Q: What does LDA give for triclinic ordered CuAl₀.₅Ga₀.₅S₀.₅Te₁.₅ [P1, No. 1] (remark: doubtful: it includes the strain energy of another functional's geometry)?
A: The formation energy referenced to the C2 phases of Cu₂Al₂STe₃ and Cu₂Ga₂STe₃ is 0.515 meV per atom.